DFT-PBEsol gives Ag1 Al1 Cu1 (#156) a lattice constant a of 2.812 Å and a lattice constant c of 6.394 Å.